Computed values

transition-state theory on r²SCAN+rVV10 predicts that the reaction O-H* + HfCl4 → O-HfCl3* + HCl at a full inhibitor layer of bis(dimethylamino)dimethylsilane (bound by SiMe2(NMe2)2 + H* → SiC4H12N* + C2H7N; 2.1 per nm²), less one molecule per cell, on OH-terminated amorphous SiO₂ (4.1 OH nm⁻²) (at a gas pressure of 10 Pa, in a 1.45 nm² simulation cell) (remark: not checked against measurements; an unconfirmed saddle; one patch of a glass that a learned potential made; the reference layer relaxed to a lower form; the slab has a lower form; with estimated vibrations) has a log10 of the net rate per site in s⁻¹ at 150 °C, ignoring competing reactions of 4.0, a log10 of the net rate per site in s⁻¹ at 250 °C, ignoring competing reactions of 3.6 and a log10 of the net rate per site in s⁻¹ at 350 °C, ignoring competing reactions of 2.9.
transition-state theory on rev-vdW-DF2//r²SCAN+rVV10 predicts that the reaction Si2Cl6 → Si2Cl5* + Cl* at a full inhibitor layer of butanethiol (bound by BuSH → C4H9S* + ½ H2; 6.1 per nm²) on Cu (111), bare (at a gas pressure of 10 Pa, in a 1.48 nm² simulation cell) (remark: not checked against measurements; a surface atom is drawn up, over an unknown barrier; from a constrained structure, not a true saddle; its electronic state is in doubt; the final products' energy is unknown; with estimated vibrations) has a log10 of the net rate per site in s⁻¹ at 250 °C, ignoring competing reactions of -46.8, a log10 of the net rate per site in s⁻¹ at 400 °C, ignoring competing reactions of -36.4 and a log10 of the net rate per site in s⁻¹ at 550 °C, ignoring competing reactions of -29.7.
transition-state theory on rev-vdW-DF2//r²SCAN+rVV10 gives the reaction O-H* + AlMe2(OiPr) → O-AlMe(OiPr)* + CH4 (AlMe2(OiPr) = isopropoxodimethylaluminium) at a full inhibitor layer of aniline (bound by aniline + OH* → C6H6N* + H2O; 4.5 per nm²) on OH-terminated amorphous Al₂O₃ (7.2 OH nm⁻²) (at a gas pressure of 10 Pa, in a 1.11 nm² simulation cell) (remark: not checked against measurements; one patch of a glass that a learned potential made; the slab has a lower form; with estimated vibrations) a log10 of the net rate per site in s⁻¹ at 150 °C, ignoring competing reactions of -17.1, a log10 of the net rate per site in s⁻¹ at 250 °C, ignoring competing reactions of -14.8 and a log10 of the net rate per site in s⁻¹ at 350 °C, ignoring competing reactions of -13.2.
transition-state theory on r²SCAN+rVV10 predicts that the reaction Mo(CO)6 → Mo(CO)5* + CO* at a full inhibitor layer of benzotriazole (bound by benzotriazole → C6H5N3*; 2.0 per nm²) on bare W(110) (1.48 nm² cell, gas at 10 Pa) (remark: not checked against measurements; from a constrained structure, not a true saddle; the product can fall back, so it assumes a further step that takes 1 s; with estimated vibrations) has a log10 of the net rate per site in s⁻¹ at 150 °C, ignoring competing reactions of 4.2, a log10 of the net rate per site in s⁻¹ at 250 °C, ignoring competing reactions of 3.3 and a log10 of the net rate per site in s⁻¹ at 350 °C, ignoring competing reactions of 0.4.